Calculated properties

Calculations on an O atom (bonded to 2 In and 2 Zn; 3.36 Å from the defect) at an O vacancy holding one H (charge -1; as H on metal; the missing O was bonded to 2 In and 2 Zn; nearest metals In at 1.7 Å, Zn at 1.8 Å, In at 2.1 Å, Zn at 2.3 Å and Ga at 3.4 Å) in a-InGaZnO4 (low density, 5.24 g/cc) with r²SCAN (remark: not checked against measurements; a learned potential made the glass; it may ionize in a larger cell; metals trap two of the electrons, and in HSE06 such forms are almost never as stable as charge +1; without the cell's charged background, about 0.2 eV higher per unit of positive charge; with the core hole its sign may differ) yield an initial-state O 1s core-level binding energy shift relative to the O average in the defect-free film of -0.41 eV and an initial-state O 1s core-level shift (CLS) from the same atom's binding energy in the pristine structure of -0.12 eV.
Calculations on an O atom (bonded to 2 Ga and 2 Zn; 3.01 Å from the defect) at an O vacancy (charge 0; the missing O was bonded to 3 Ga; nearest metals Ga at 1.5 Å, Ga at 1.7 Å, Ga at 2.3 Å, Ga at 3.1 Å and Zn at 3.1 Å) in amorphous In-Ga-Zn-O (In:Ga:Zn = 1:4:1) with r²SCAN (remark: not checked against measurements; a learned potential made the glass; with the core hole its sign may differ) yield an initial-state O 1s core-level binding energy shift relative to the O average in the defect-free film of 0.41 eV and an initial-state O 1s core-level shift (CLS) from the same atom's binding energy in the pristine structure of -0.13 eV.